Computed values

1. hexagonal Mn<sub>3</sub>Ge (P6<sub>3</sub>/mmc, No. 194): r²SCAN ρ 7.22 g/cm^3, energy relative to competing phases 36 meV atom⁻¹, E<sub>coh</sub> 3.51 eV per atom, DOS at E<sub>F</sub> 0.59 per eV per atom
2. orthorhombic NdFeO<sub>3</sub> (Pnma, No. 62): r²SCAN+U ρ 6.90 g/cm^3, energy relative to competing phases -38 meV atom⁻¹; vs measured: density = 7.007 g/cm³ (perovskite, from unit-cell volume)
3. hexagonal CaHoNi<sub>2</sub>As<sub>2</sub> (P6<sub>3</sub>/mmc, No. 194): r²SCAN ρ 7.05 g/cm^3, energy relative to competing phases 4 meV atom⁻¹, DOS at E<sub>F</sub> 0.38 per eV per atom
4. cubic Na<sub>3</sub>LaO<sub>3</sub> (Pm-3m, No. 221): r²SCAN ρ 3.70 g/cm^3, energy relative to competing phases 28 meV atom⁻¹, E<sub>coh</sub> 4.45 eV per atom
5. hexagonal CaZnSi (P6<sub>3</sub>/mmc, No. 194): r²SCAN ρ 3.51 g/cm^3, energy relative to competing phases -53 meV atom⁻¹, E<sub>coh</sub> 3.27 eV per atom, DOS at E<sub>F</sub> 0.14 per eV per atom
6. orthorhombic Sr<sub>3</sub>Au<sub>8</sub> (Immm, No. 71): MS2 ρ 11.97 g/cm^3, DOS at E<sub>F</sub> 0.33 per eV per atom
7. tetragonal AcVO<sub>4</sub> (I4<sub>1</sub>/a, No. 88): r²SCAN ρ 6.54 g/cm^3, E<sub>coh</sub> 6.55 eV per atom
8. CoSbAs (P21/c): r²SCAN ρ 8.05 g/cm^3, energy relative to competing phases -11 meV atom⁻¹, E<sub>coh</sub> 3.59 eV per atom
9. orthorhombic AgZn<sub>2</sub>GaS<sub>4</sub> (Pmn2<sub>1</sub>, No. 31): r²SCAN ρ 4.41 g/cm^3, energy relative to competing phases 8 meV atom⁻¹, E<sub>coh</sub> 3.36 eV per atom
10. rhombohedral NaCaBr<sub>3</sub> (R-3, No. 148): r²SCAN ρ 3.21 g/cm^3, energy relative to competing phases 4 meV atom⁻¹, E<sub>coh</sub> 3.54 eV per atom
11. Y2FeIr3 (P63/mmc): r²SCAN ρ 12.78 g/cm^3, energy relative to competing phases 28 meV atom⁻¹, E<sub>coh</sub> 6.46 eV per atom, DOS at E<sub>F</sub> 0.60 per eV per atom
12. double perovskite Ba<sub>2</sub>YbTaO<sub>6</sub>: r²SCAN ρ 8.12 g/cm^3, energy relative to competing phases -91 meV atom⁻¹, E<sub>coh</sub> 6.49 eV per atom
13. tetragonal Ba<sub>3</sub>Ti<sub>3</sub>O<sub>8</sub> (P4/mmm, No. 123): r²SCAN ρ 5.85 g/cm^3, E<sub>coh</sub> 6.31 eV per atom
14. Ti2Pd2Cu (Cmcm): r²SCAN ρ 8.27 g/cm^3, energy relative to competing phases 53 meV atom⁻¹, E<sub>coh</sub> 4.74 eV per atom, DOS at E<sub>F</sub> 0.77 per eV per atom
15. SrNiSi3 (I4mm): r²SCAN ρ 4.50 g/cm^3, energy relative to competing phases 15 meV atom⁻¹, E<sub>coh</sub> 4.54 eV per atom, DOS at E<sub>F</sub> 0.31 per eV per atom
16. LiLaNi (Pnma): r²SCAN ρ 5.52 g/cm^3, energy relative to competing phases 65 meV atom⁻¹, E<sub>coh</sub> 3.50 eV per atom, DOS at E<sub>F</sub> 0.61 per eV per atom
17. hexagonal HfNiAl (P-62m, No. 189): r²SCAN ρ 9.48 g/cm^3, energy relative to competing phases -66 meV atom⁻¹, E<sub>coh</sub> 5.54 eV per atom, DOS at E<sub>F</sub> 0.33 per eV per atom
18. tetragonal Sr<sub>4</sub>Hf<sub>3</sub>O<sub>10</sub> (I4/mmm, No. 139): r²SCAN ρ 7.06 g/cm^3, energy relative to competing phases 29 meV atom⁻¹, E<sub>coh</sub> 6.77 eV per atom
19. cubic Tc<sub>2</sub>MnSi (Fm-3m, No. 225): r²SCAN ρ 8.96 g/cm^3, energy relative to competing phases -100 meV atom⁻¹, E<sub>coh</sub> 5.53 eV per atom, DOS at E<sub>F</sub> 0.47 per eV per atom
20. Sc2Co (I4/mcm): GGA-PBEsol ρ 4.62 g/cm^3, energy relative to competing phases 18 meV atom⁻¹, DOS at E<sub>F</sub> 1.22 per eV per atom
21. monoclinic Ag<sub>4</sub>HgGe<sub>2</sub>S<sub>7</sub> (Cc, No. 9): r²SCAN ρ 5.24 g/cm^3, energy relative to competing phases 3 meV atom⁻¹, E<sub>coh</sub> 3.18 eV per atom; vs measured: density = 5.321 g/cm³ (monoclinic, X-ray density)
22. Ni7Ge4 (Imm2): r²SCAN ρ 8.80 g/cm^3, energy relative to competing phases 26 meV atom⁻¹, E<sub>coh</sub> 4.61 eV per atom, DOS at E<sub>F</sub> 0.52 per eV per atom
23. monoclinic K<sub>4</sub>P<sub>2</sub>O<sub>6</sub>·4H<sub>2</sub>O (P2<sub>1</sub>/c, No. 14): r²SCAN+rVV10 ρ 2.09 g/cm^3, energy relative to competing phases 57 meV atom⁻¹, E<sub>coh</sub> 4.13 eV per atom
24. Tl3AlF6 (R-3): r²SCAN ρ 7.28 g/cm^3, energy relative to competing phases -17 meV atom⁻¹, E<sub>coh</sub> 4.24 eV per atom